DFT results

Formula; Case; Functional; Remark; Ligand-uptake reaction energy [eV]
chlorinated m-HfO2(-111) with 9.2 Cl/nm²; reaction Hf(acac)* + Cl* + Hacac(g) → Hf(acac)2* + HCl(g) at a top Hf atom (originally bonded to 4 O and 3 Cl), 1.31 nm² slab cell; rev-vdW-DF2//r2SCAN+rVV10; "not checked against measurements; includes the strain of a crowded layer; may include a rearrangement of the surface"; -0.17